Simulation summary

C at the coincidence interface of Ru(0001) with N-terminated wurtzite AlN(000-1), most stable site, one solute atom per 0.76 nm², matched at 4:3 surface cells, rotated by 30°, AlN strained by 0.5% and 0.5%; r2SCAN (remark: an idealized interface, with no sites tried inside the AlN); shortest C-N distance from the solute 1.40 Å; Bader charge of the C solute -0.18 e; Voronoi volume of the C solute 8.7 Å³